Simulation summary

Crystal, Symmetry, Case, Functional, Density of states within about 0.4 eV of the Fermi level [states/eV per atom]
La3P2S, P-3m1, "neutral P-on-S antisite, 54-atom cell", r2SCAN+D4+SOC, 0.282
Sr2CuSi, R3m, "Na substituting for Sr (site 2 of 2), 1 in 26", HSE06, 0.521